Al2FeGe (space group No. 71) by DFT-r2SCAN -> mean atomic volume 16 Å³/atom